Simulation summary

r2SCAN+rVV10 run on amorphous sp²-bonded BN, reaction B-N + NH3 → B-NH2 + H-N of one molecule with one B-N bond, at one 1.51 Å bond picked for a low transition state and for a low product, with the attacked B bonded to 3 N, and the leaving N to 3 B at angles of 105° and 135° to the bond (remark: the glass is a bond-switching model) finished: zero-point correction to the reaction energy (from the free gas and the empty glass) = 0.17 eV
r2SCAN+rVV10 run on Mo(110) with an ordered (2×1) O adlayer in triply coordinated sites at θ = 1/2, reaction TiCl4 → TiCl3* + Cl* (dissociative adsorption), A = 1.12 nm² per surface cell finished: zero-point correction to the reaction energy (from the separated reactants to the product) = 0.02 eV
r2SCAN+rVV10 run on otherwise clean Si(001)-2×1, strained by −3.0% in its plane, reaction Cl* + H* → HCl(g) (recombinative desorption) at neighbouring atoms of two dimers in one row (Si-Cl and Si-H), 2.22 nm² cell (remark: a state with two lone dangling bonds may have a lower, spin-polarized form) finished: zero-point correction to the reaction energy (to the separated products) = -0.09 eV
r2SCAN+rVV10 run on hydrogen-passivated silicon (001) surface with 2×1 periodicity, reaction SiHSiH3(g) + H* → SiH2(SiH3)* (insertion in a surface bond) at a surface Ge atom next to Si, A = 2.36 nm² per surface cell (remark: a structure isn't fully relaxed) finished: zero-point correction to the reaction energy (from the separated reactants to the product) = 0.12 eV
r2SCAN+rVV10 run on (100)-oriented MgO with a clean surface, ligand transfer O* + Hhfac → O-H* + hfac*, which hands hfac to a top Mg atom (originally bonded to 5 O), surface area of 1.41 nm² per cell finished: zero-point correction to the reaction energy (from the separated reactants to the product) = -0.02 eV
r2SCAN+rVV10 run on H/Al0.25Ga0.75N(0001), with the reaction site excluded from the H coverage, reaction Mg(C5H5)2(g) + NH2* → NH(MgC5H5)* + C5H6(g) (exchange with a surface group; the two bonds swap partners) at a surface Ga atom, H coverage of 3/4 monolayer, adjacent Ga-H group, surface supercell of 1.04 nm² (remark: one random arrangement of the alloy; the surface rearranged as it relaxed) finished: zero-point correction to the reaction energy (from the separated reactants to the separated products) = -0.07 eV
r2SCAN+rVV10 run on vitreous In2O3, reaction In-O + HF → In-F + H-O of one molecule with one In-O bond, one bond chosen as representative, 2.14 Å long, coordination 6 O at the attacked In and 3 In at the leaving O, angles to the bond at that O 100° and 118° (remark: a learned potential made the glass; other bonds change too; the molecule falls apart with no barrier; the attacked bond doesn't fully break) finished: zero-point correction to the reaction energy (from the free gas and the empty glass) = 0.10 eV
r2SCAN+rVV10 run on pristine (110) facet of rutile-phase SnO2, etch step CHF3(g) → CF2 (near the surface, with no covalent bond to it) + F (on 1 Sn) + H (on 1 O) (CHF3 breaking its C-F bond), simulation cell of 1.29 nm² (remark: sensitive to the slab's thickness; the product is barely a minimum) finished: zero-point correction to the reaction energy (from the separated reactants to the product) = -0.09 eV
r2SCAN+rVV10 run on GaN(10-10), with one OH on each top Ga and one H on each top N, etch step *Ga + *OH + HBr(g) → *Ga-Br + H2O(g) (HBr turning OH into H2O), 0.99 nm² cell finished: zero-point correction to the reaction energy (from the separated reactants to the separated products) = 0.06 eV
r2SCAN+rVV10 run on amorphous Ta2O5 with a surface OH concentration of 4.7 per nm², reaction O-Hf(C5H5)(NMe2)2* + H2O → O-Hf(C5H5)(NMe2)(OH)* + HNMe2 (co-reactant's ligand exchange; following O-H* + HfCp(NMe2)3 → O-Hf(C5H5)(NMe2)2* + HNMe2; the grafted Hf is bonded to one O of the surface), A = 1.27 nm² per surface cell (remark: one patch of a glass that a learned potential made; other bonds change too) finished: zero-point correction to the reaction energy (from the separated reactants to the separated products) = 0.10 eV
r2SCAN+rVV10 run on amorphous ZrO2, reaction Zr-O + H2O → Zr-OH + H-O of one molecule with one Zr-O bond, at one 1.99 Å bond picked for a low transition state, with the attacked Zr bonded to 6 O, and the leaving O to 2 Zr at an angle of 119° to the bond (remark: a learned potential made the glass; other bonds change too; the attacked bond doesn't fully break) finished: zero-point correction to the reaction energy (from the free gas and the empty glass) = 0.12 eV
r2SCAN+rVV10 run on silicon-rich amorphous SiN:H containing 13 at.% hydrogen (modeled as Si52N56H16), reaction Si-N + NH3 → Si-NH2 + H-N of one molecule with one Si-N bond, one bond chosen as representative, 1.75 Å long, coordination 4 N at the attacked Si and 3 Si at the leaving N, angles to the bond at that N 118° and 127° (remark: the glass is a bond-switching model; the attacked bond doesn't fully break) finished: zero-point correction to the reaction energy (from the free gas and the empty glass) = 0.13 eV
r2SCAN+rVV10 run on CuCl(110), ligand transfer Cl* + CF3COOH → CF3COO* + HCl, which hands CF3COO to a top Cu atom (originally bonded to 3 Cl), 1.60 nm² cell (remark: the ligand ends on another atom; the whole slab distorted, so it may not be the real surface) finished: zero-point correction to the reaction energy (from the separated reactants to the separated products) = -0.14 eV
r2SCAN+rVV10 run on α-cristobalite SiO2(101) with 4.9 × 10¹⁴ F atoms per cm², etch step (*O)3SiF + CF3(g) → (*O)2SiF• + *OCF3 (CF3• breaking the Si-O back bond, from the O side), surface area of 1.63 nm² per cell (remark: other bonds change too) finished: zero-point correction to the reaction energy (from the separated reactants to the product) = 0.04 eV
r2SCAN+rVV10 run on Cu(111) with a terrace F coverage of 1.1 nm⁻², etch step *CuF + *F → CuF2(g) (the Cu is an adatom, and takes F from the terrace), surface area of 0.88 nm² per cell (remark: the open-shell product is less sure) finished: zero-point correction to the reaction energy (to the separated products) = -0.01 eV
r2SCAN+rVV10 run on vitreous ZrSiO4, reaction Zr-O + H2O → Zr-OH + H-O of one molecule with one Zr-O bond, one bond chosen as representative, 2.12 Å long, coordination 7 O at the attacked Zr and 3 Zr at the leaving O, angles to the bond at that O 109° and 132° (remark: a learned potential made the glass; other bonds change too; the attacked bond doesn't fully break; includes a lasting rearrangement of the glass) finished: zero-point correction to the reaction energy (from the free gas and the empty glass) = 0.11 eV
r2SCAN+rVV10 run on β-Si3N4(0001) with 6.0 NH2 and 6.0 NH per nm², reaction N-SiH2(NEt2)* + H → N-SiH(NEt2)* + H2 (hydrogen abstraction by a radical; following N-H* + SiH2(NEt2)2 → N-SiH2(NEt2)* + HNEt2; the grafted Si is bonded to one NH of the surface), 1.50 nm² cell finished: zero-point correction to the reaction energy (from the separated reactants to the separated products) = 0.02 eV
r2SCAN+rVV10 run on vitreous Hf2Si2O5N2, reaction Si-O + H2O → Si-OH + H-O of one molecule with one Si-O bond, one typical site, d(Si–O) = 1.59 Å, ∠Si–O–Hf = 129°, attacked Si coordination 4 O, leaving O coordination 1 Si + 1 Hf (remark: a learned potential made the glass; other bonds change too; the attacked bond doesn't fully break) finished: zero-point correction to the reaction energy (from the free gas and the empty glass) = 0.15 eV
r2SCAN+rVV10 run on otherwise clean Ge(001)-2×1, with one As atom as the first atom's partner in its dimer, reaction Cl* + H* → HCl(g) (recombinative desorption) at neighbouring atoms of two dimers in one row (Ge-Cl and Ge-H), 2.56 nm² cell finished: zero-point correction to the reaction energy (to the separated products) = -0.06 eV
r2SCAN+rVV10 run on H-covered 4H-SiC(0001), reaction SiH2(g) + H* → SiH3* (insertion in a surface bond) at a surface Si atom, A = 0.98 nm² per surface cell (remark: a structure isn't fully relaxed) finished: zero-point correction to the reaction energy (from the separated reactants to the product) = 0.09 eV
r2SCAN+rVV10 run on Nb(110) with a terrace F coverage of 7.3 nm⁻², etch step *NbOF + *F → NbOF2(g) (the Nb is an adatom, and takes F from the terrace), surface area of 1.23 nm² per cell (remark: the open-shell product is less sure) finished: zero-point correction to the reaction energy (to the separated products) = -0.05 eV
r2SCAN+rVV10 run on a-SiBCN (8 at.% H, Si28B24N54C8H10 supercell), reaction Si-C + H2O → Si-OH + H-C of one molecule with one Si-C bond, at one 1.97 Å bond picked for a low product, with the attacked Si bonded to 3 N and 1 C, and the leaving C to 4 Si at angles of 94°, 115° and 116° to the bond (remark: the glass is a bond-switching model; other bonds change too; this glass's gap and easiest reactions may be those of defects; the molecule splits at another bond first) finished: zero-point correction to the reaction energy (from the free gas and the empty glass) = 0.14 eV
r2SCAN+rVV10 run on vitreous InGaZnO4, reaction In-O + H2O → In-OH + H-O of one molecule with one In-O bond, at one 2.1 Å bond picked for a low product, with the attacked In bonded to 5 O, and the leaving O to 2 In and 2 Zn at angles of 101°, 119° and 128° to the bond (remark: a learned potential made the glass; other bonds change too; the molecule falls apart with no barrier; the attacked bond doesn't fully break) finished: zero-point correction to the reaction energy (from the free gas and the empty glass) = 0.14 eV
r2SCAN+rVV10 run on amorphous Si28B6P4O75 (BPSG, 3 B : 2 P : 14 Si), reaction P-O + H2 → P-H + H-O of one molecule with one P-O bond, for one 1.56 Å P–O bond chosen for a low-energy transition state, attacked P bonded to 4 O, leaving O bonded to 1 P and 1 Si with a bond angle of 152° (remark: the glass is a bond-switching model; other bonds change too) finished: zero-point correction to the reaction energy (from the free gas and the empty glass) = 0.28 eV